Simulation summary

Q: What does DFT-PBEsol give for an As dopant on a Se site in rock-salt PbSe (1 in 16)?
A: The lattice constant a is 6.088 Å, the mean distance from the doped site to its 6 nearest neighbours is 2.982 Å and the change in volume per atom is -0.785 %.

Q: What does DFT (r2SCAN) give for P substituting for N (site 3 of 4) in Hf8N5 in P-4m2 (1 in 10)?
A: The lattice constant a is 4.563 Å, the lattice constant c is 9.179 Å, the mean distance from the doped site to its 6 nearest neighbours is 2.399 Å and the change in volume per atom is 3.917 %.